DFT results

Formula & Symmetry & Case & Theory & Remark & Result \\
\hline
PtNiAl$_{3}$ & P3m1 & Co replacing Pt (site 2 of 3), 1/12 substitution & BEEF-vdW & - & N(E) within ~0.4 eV of E$_{F}$ 0.260 states/eV per atom \\
BaMgBiH & P3m1 & - & PBEsol & - & formation enthalpy -0.68 eV/atom \\
Nb$_{2}$WS$_{6}$ & C2/m & - & r²SCAN+D3(BJ) & - & N(E) within ~0.4 eV of E$_{F}$ 0.313 states/eV per atom \\
Cu$_{3}$Sn & P6$_{3}$/mmc & - & LDA+SOC & - & N(E) within ~0.4 eV of E$_{F}$ 0.269 states/eV per atom \\
layered perovskite Sr2RuO4 & I4/mmm & (001) surface, 19.0 Å film & LDA & - & specific surface energy 0.90 J/m^2 \\
CoIn$_{6}$ & P4/mmm & Pb replacing In (site 2 of 3), 1/24 substitution & LDA & - & N(E) within ~0.4 eV of E$_{F}$ 0.637 states/eV per atom \\
La2CoZnBi & P4/mmm & Au substituting for Zn, 1 in 6 & optB88-vdW & - & N(E) within ~0.4 eV of E$_{F}$ 0.441 states/eV per atom \\
PNF$_{2}$ & Cmc2$_{1}$ & - & rVV10 & - & bulk modulus B$_{0}$ 17 GPa \\
V4Ru8GaSi3 & Pmmm & - & PBEsol & - & magnetization M 0.05 Bohr magnetons per atom \\
W$_{5}$Al$_{2}$C$_{3}$ & R$\bar{3}$m & Re replacing W (site 3 of 3), 1/20 substitution & r²SCAN & doubtful: the cells may differ in a second way, such as a distortion that only some of them made, so their differences needn't come from the stated change & substitution energy -0.08 eV \\
InGaBi$_{2}$ & I$\bar{4}$2d & - & PET-MAD-S 1.6 (machine-learned potential) & - & minimum optical phonon frequency ω$_{min}$ at the Γ point (imaginary modes negative) 35.44 1/cm \\
CaTl$_{3}$ & Pm$\bar{3}$m & neutral Tl vacancy, 32 atoms per supercell & r²SCAN & - & mean outward displacement of first-shell atoms from the defect site -0.045 Å; greatest distance moved by any host atom 0.066 Å \\
B20 nickel monosilicide & - & Li replacing Ni, 1/16 substitution & r²SCAN & - & substitution energy 1.12 eV \\
MnGaGe & P4/nmm & Li replacing Ga, 1/8 substitution & PBEsol+DMFT & - & max. long-lived d moment (PM state) 2.600 μB; largest instantaneous d-shell moment m$_{inst}$ 3.025 μB \\
Sr$_{2}$NiCu$_{3}$Si$_{2}$ & P3m1 & (11$\bar{2}$0) facet, thickness t = 8.1 Å & r²SCAN+rVV10 & - & specific surface energy 1.28 J/m^2 \\
YbPd3 & Pm-3m & - & PBEsol & - & ν (Hill average) 0.341; polycrystalline longitudinal sound velocity 4.074 km/s; transverse acoustic velocity v$_{T}$ in polycrystalline form 2.004 km/s; θ$_{D}$ from the mean sound velocity 263.2 K \\